Within PBE0, spinel Rh2CoO4 is found to have an energy of formation of -1.18 eV/atom.

Within rev-vdW-DF2, CsNaSn intermetallic (P-3m1) is found to have an energy of formation of -0.21 eV/atom.

PbO (P4/nmm) was studied in r2SCAN, where its energy of formation equals -1.25 eV/atom. As measured, it has a formation enthalpy of -218.99 kJ/mol (red, 298 K).

Within r2SCAN+rVV10, La4As2O (I4/mmm) is found to have an energy of formation of -1.78 eV/atom.

Within r2SCAN+rVV10, BaInAlSe4 (P4/nbm) is found to have an energy of formation of -1.38 eV/atom.

Ag4In3 intermetallic (I4/mmm) (non-spin-polarized) was studied in r2SCAN, where its energy of formation equals -0.01 eV/atom.

cobalt zinc gallium germanide (Co4Zn2GaGe) (R-3m) was studied in r2SCAN, where its energy of formation equals -0.06 eV/atom.

Within PBEsol, TaNbW (Fmm2) is found to have an energy of formation of -0.03 eV/atom.

Within HSE06+D3, chalcopyrite CuBSe2 is found to have an energy of formation of -0.24 eV/atom.

Within r2SCAN+rVV10, silver bismuth telluride (Ag3BiTe4) (I-42m) is found to have an energy of formation of 0.01 eV/atom.

manganese arsenide (Mn3As) (Cmcm) was studied in r2SCAN, where its energy of formation equals -0.12 eV/atom.

bismuth tin ruthenium oxide (Bi16Sn15RuO56) (P-1) was studied in r2SCAN, where its energy of formation equals -1.59 eV/atom.

Ta11WSi24 (C2) was studied in r2SCAN, where its energy of formation equals -0.44 eV/atom.

Within r2SCAN, magnesium nickel oxide (MgNiO2) (P4/mmm) is found to have an energy of formation of -2.09 eV/atom.

Within r2SCAN, NaCl-type HfC is found to have an energy of formation of -1.09 eV/atom. Experiment gives it a formation enthalpy of -1.193 eV/atom (B1, 298 K).

Within r2SCAN, epsilon-FeSi (P213) (non-spin-polarized) is found to have an energy of formation of -0.27 eV/atom. In the lab, FeSi (P213) shows a formation enthalpy of -80.3 kJ/mol (298 K).

Within HSE06, magnesium aluminum oxide (Mg7Al22O40) (Cm) is found to have an energy of formation of -3.08 eV/atom.

rubidium lanthanum fluoride (RbLaF4) (Pnma) was studied in r2SCAN, where its energy of formation equals -4.01 eV/atom.

Ag8Al7O16As (P1) was studied in r2SCANh, where its energy of formation equals -1.93 eV/atom.

Within r2SCAN+rVV10, ordered CuGaTe0.5S1.5 (C2) is found to have an energy of formation of -0.57 eV/atom.

Within r2SCAN, Sc2Ni21B6 (Fm-3m) is found to have an energy of formation of -0.36 eV/atom.

Zn2SiTe4 (I-42m) was studied in HSE06, where its energy of formation equals -0.39 eV/atom.

strontium cobalt nitride (Sr3CoN3) (P63/m) was studied in r2SCAN, where its energy of formation equals -0.71 eV/atom.

telluronevskite (Bi3TeSe2) was studied in rev-vdW-DF2, where its energy of formation equals -0.28 eV/atom.

YThIr2 intermetallic (Amm2) was studied in r2SCAN, where its energy of formation equals -0.97 eV/atom.

Within r2SCAN+rVV10, CoS2C2N2 (C2/m) is found to have an energy of formation of 0.13 eV/atom. Measurements on CoS2C2N2 (C2/m) find a formation enthalpy of 101 kJ/mol (298 K).

InSiS3 (P-31m) was studied in r2SCAN+rVV10, where its energy of formation equals -0.74 eV/atom.

Within r2SCAN+rVV10, Ta5Se2 (I4/mmm) is found to have an energy of formation of -0.47 eV/atom.

Within r2SCAN, LiMgCuAl intermetallic (F-43m) is found to have an energy of formation of -0.10 eV/atom.

PrAsTe (Pnma) was studied in r2SCAN, where its energy of formation equals -1.42 eV/atom.

Within r2SCAN, Ti3ReRh2 intermetallic (P-3m1) is found to have an energy of formation of -0.74 eV/atom.

Within r2SCAN, barium titanium oxide (Ba3Ti2O6) (I4/mmm) is found to have an energy of formation of -3.10 eV/atom.